Calculated properties

formula & symmetry & system & theory & energy of a vacancy of O in a face [eV] \\
\hline
MgMnGeO$_4$ & P4$_1$22 & element: O & r2SCAN+U & 3.54 \\
BaMg$_2$V$_2$O$_8$ & I4$_1$/acd & element: O & r2SCAN+U & 4.24 \\
Li$_4$Ni$_3$V$_3$Sb$_2$O$_{16}$ & Cm & - & r2SCAN+U & 2.72 \\
Mn$_2$Sn$_3$O$_8$ & C2/m & - & r2SCAN+U & 4.27 \\